Computed values

Task: estimate the r²SCAN result for TiVFe4 (F-43m, #216).
Answer: log moment slope with log volume 1.30 and hydrostatic bulk modulus 140 GPa

Q: What does r²SCAN shifted to the HSE06 gap give for Sr2AuScO6 (Fm-3m)?
A: The refractive index at long wavelengths is 2.23, the electronic permittivity is 4.97, the refractive index at 589 nm is 2.33, the Abbe number is 16, the onset of direct absorption at 1 per μm is 3.42 eV and the calculated onset above band gap is 0.14 eV.

Task: estimate the r²SCAN shifted to the HSE06 gap result for K2WO2(P2O7) (C2/c, #15).
Answer: onset of direct absorption at 1 per μm 5.54 eV, calculated onset above band gap 0.01 eV, onset of direct absorption at 10 per μm 5.64 eV, direct absorption at 589 nm 0.00 per μm and efficiency of an ideal solar cell 0.5 μm thick by direct absorption 0.0 %

Q: What does r²SCAN give for monoclinic zirconium tetrafluoride?
A: The gap slope with pressure is 21.7 meV/GPa, the calculated gap slope with log volume is -2.96 eV, the calculated least direct gap slope with log volume is -2.95 eV and the hydrostatic bulk modulus is 137 GPa.